Computed values

1. Ti₃W₅ in P-4m2, #115: EAM (force field) frequency of the lowest Γ-point optical mode (negative values denote imaginary frequencies) 115.3 cm-1